compound & symmetry & functional & remark & formation energy [eV per atom] \\
\hline
Ag₂TiWO₆ & #146 & DFT (r2SCAN) & - & -2.00 \\
TlInSn₂Bi₂ & #8 & DFT-PBEsol & - & 0.03 \\
W₆PtAl & #200 & BLYP & doubtful: it includes the strain energy of another functional's geometry & 0.00 \\
SnZn7Se4Te4 & Pm & rev-vdW-DF2 & - & -0.31 \\
Rb₂Sn₃Te₅ & #12 & hybrid DFT (HSE06) & - & -0.56 \\
Cu₃AgO₄ & #3 & DFT-PBEsol & - & -0.47 \\
Ti₃MoC₄ & #139 & r2SCAN+SOC & - & -0.84 \\
MgB2GeO6 & R-3 & DFT (LDA) & doubtful: it includes the strain energy of another functional's geometry & -2.64 \\